With r2SCAN50+SOC, we obtain for MgZn2CdTeSSe2 (space group Pm) an average volume per atom of 25 Å³/atom.
With HSE06 hybrid DFT, we obtain for SnHfO3 (space group R3m) (starting from the R3m structure) a computed bandgap energy of 3.7 eV.
Calculations on Rb2PbZn2S4 (space group C2/m) with DFT (PBEsol) yield a conduction-band effective mass of 0.48 m_e.
With AM05, we obtain for MoGe (space group P213) an average volume per atom of 15 Å³/atom.